Computed values

KCuHfSe3 (space group Cmcm), (010) surface
functional: r2SCAN
ionization energy: 1.9 eV

CsCuS4 (space group No. 19), (0 0 1)-oriented surface
functional: r2SCAN
ionization energy: 3.9 eV

Cs2CdSe2 (space group No. 72), (0 1 0)-oriented surface
functional: r²SCAN+rVV10
ionization energy: 3.6 eV

NaAgCl2 (space group No. 166), (10-14)-oriented surface
functional: r2SCAN
ionization energy: 5.9 eV

DyPaO4 (space group No. 123), (1 0 1)-oriented surface
functional: r2SCAN
remark: 4f levels left out
ionization energy: 6.5 eV

LiCaN (space group No. 62), (0 1 1)-oriented surface
functional: r2SCAN
ionization energy: 2.8 eV

Sr2CuTeF3 (space group No. 129), (1 0 3)-oriented surface
functional: r2SCAN
ionization energy: 2.9 eV

BaCu2Te2 (space group No. 62), (2 1 0)-oriented surface
functional: r²SCAN+rVV10
ionization energy: 4.1 eV

BaLa2O4 (space group No. 227), (3 1 1)-oriented surface
functional: r2SCAN
ionization energy: 3.4 eV

CaAl2O4 (space group Pmmn), (021) surface
functional: r2SCAN
ionization energy: 5.4 eV

AgCd2GaSe2S2 (space group Cm), (010) surface
functional: r²SCAN+rVV10
ionization energy: 5.8 eV

RbLaO(CO3) (space group No. 187), (11-20)-oriented surface
functional: PBEsol
ionization energy: 4.2 eV

La2CoScO6 (space group No. 14), (1 1 2)-oriented surface, ISPIN = 1
functional: r2SCAN
ionization energy: 5.1 eV

Rb2Ba3GaTa3O13 (space group No. 63), (1 1 1)-oriented surface
functional: r²SCAN+rVV10
ionization energy: 4.2 eV

Na2BaGeTe4 (space group No. 121), (1 1 0)-oriented surface
functional: r²SCAN+rVV10
ionization energy: 4.3 eV

Cs3AlO3 (space group No. 12), (1 1 -1)-oriented surface
functional: r2SCAN
ionization energy: 2.4 eV

MgZn2SnPN5 (space group No. 4), (1 0 -2)-oriented surface
functional: r²SCAN+rVV10
ionization energy: 4.8 eV

Sr3AlN3 (space group P63/m), (0001) surface
functional: r²SCAN+rVV10
ionization energy: 3.5 eV

Li2MgSnSe4 (space group No. 31), (0 1 0)-oriented surface
functional: r²SCAN+rVV10
ionization energy: 6.1 eV

SrLaAlTiO6 (space group F-43m), (110) surface
functional: r2SCAN
ionization energy: 6.5 eV

calcium scandate (space group No. 62), (0 0 1)-oriented surface
functional: r²SCAN+rVV10
ionization energy: 6.0 eV

ScAsO3 (space group No. 62), (0 0 1)-oriented surface
functional: r2SCAN
ionization energy: 5.7 eV

Ge6SiTe7 (space group R-3), (0001) surface
functional: r²SCAN+rVV10
ionization energy: 4.1 eV

La6WO12 (space group No. 148), (0001)-oriented surface
functional: r2SCAN
ionization energy: 5.5 eV

Fe2RuAl2Si3 (space group No. 2), (1 0 -2)-oriented surface
functional: r2SCAN
ionization energy: 4.1 eV

SrNd2Co2ThO8 (space group No. 123), (1 0 2)-oriented surface
functional: r2SCAN
remark: 4f levels left out
ionization energy: 3.8 eV

SrBeF4 (space group I41/a), (001) surface
functional: r2SCAN
ionization energy: 8.8 eV

Li7BiS2 (space group No. 92), (1 0 0)-oriented surface
functional: r²SCAN+rVV10
ionization energy: 3.9 eV

Pb2CuBS4 (space group No. 82), (1 0 0)-oriented surface
functional: r2SCAN
ionization energy: 5.1 eV

BaScN3 (space group No. 67), (0 0 1)-oriented surface
functional: r²SCAN+rVV10
ionization energy: 2.1 eV

barium trititanate (space group No. 12), (4 0 -1)-oriented surface
functional: r2SCAN
ionization energy: 7.2 eV

RbYS2 (space group No. 166), (10-14)-oriented surface
functional: r²SCAN+rVV10
ionization energy: 4.8 eV